1. OH2I2 (space group P2_1), spin-unpolarized: r2SCAN+D4 theoretical density 3.61 g cm⁻³
2. Th6Bi2Sb (space group I4/mmm): r2SCAN+rVV10 theoretical density 11.43 g cm⁻³, cohesive energy 5.76 eV/atom, total DOS at the Fermi energy 0.73 per eV per atom
3. RbCuHf2Te5 (space group Cmcm): r2SCAN total magnetic moment per atom 0.00 μ_B/atom
4. MnFeCo2P4 (space group Pmc2_1): r2SCAN atomic volume 11.4 Å³ per atom
5. RbLuO2 (space group R-3m): an optimally tuned hybrid (PBE-based, with a spin-orbit correction) min. direct gap minus Eg (optimally tuned hybrid DFT) 0.12 eV
6. Na3ScCl6 (space group P21/c): r2SCAN bulk elastic modulus 25 GPa
7. YCo6 (space group Pnnm): r2SCAN largest local moment 1.97 Bohr magnetons, volume magnetization μ0M 1.25 T, modulus of the electron spin polarization P(EF) 31 %, energy advantage of parallel spin alignment over the best alternative arrangement 145 meV per magnetic atom
8. CsNaLi2(N3)4 (space group C2/m): r2SCAN atomic volume 14.7 Å³ per atom